First-principles data

The (11-20) face of trigonal AlSiCN (P3m1) (6.2 Å thick) was studied in HSEsol (remark: doubtful: it includes the strain energy of another functional's geometry), where its γ_surf equals 2.74 J/m^2.
The (100) face of tetragonal Ca2MgRh2 (P4/mbm) (10.4 Å thick) was studied in PBEsol, where its γ_surf equals 1.19 J/m^2.
The (110) face of monoclinic SrNi2In2 (C2/m) (11.4 Å thick) was studied in MACE-MPA-0 (machine-learned potential), where its γ_surf equals 0.78 J/m^2.
Within HISS, the (010) face of monoclinic MgZn3SeTe3 (Cm) (10.7 Å thick) (remark: doubtful: it includes the strain energy of another functional's geometry) is found to have a γ_surf of 0.27 J/m^2.
The (11-20) face of rhombohedral SrAl (R-3m) (8.9 Å thick) was studied in LDA (remark: doubtful: it includes the strain energy of another functional's geometry), where its γ_surf equals 0.74 J/m^2.
The (010) surface of Ca2AlBiO6 (P21/c) (8.4 Å film) was studied in HSE06, where its γ_surf equals 1.29 J/m^2.
The (010) face of monoclinic Ga2Al3N5 (C2/m) (8.2 Å thick) was studied in HSEsol (remark: doubtful: it includes the strain energy of another functional's geometry), where its γ_surf equals 1.47 J/m^2.
Within PBEsol, the (11-20) face of rhombohedral Cr2AlC (R-3m) (8.4 Å thick) is found to have a γ_surf of 2.82 J/m^2.
The (110) face of tetragonal Y2SiSe (I4_1/amd) (8.1 Å thick) was studied in HSE06 (remark: doubtful: it includes the strain energy of another functional's geometry), where its γ_surf equals 1.33 J/m^2.
The (100) face of tetragonal MgMnP (P4/nmm) (3.7 Å thick) was studied in r²SCAN, where its γ_surf equals 1.06 J/m^2.
Within MS1, the (100) face of tetragonal YPdAuAg (I-4m2) (8.3 Å thick) (remark: doubtful: it includes the strain energy of another functional's geometry) is found to have a γ_surf of 1.19 J/m^2.
Within LDA, the (100) face of orthorhombic Pb5S2Se3 (Immm) (8.5 Å thick) (remark: doubtful: it includes the strain energy of another functional's geometry) is found to have a γ_surf of 0.51 J/m^2.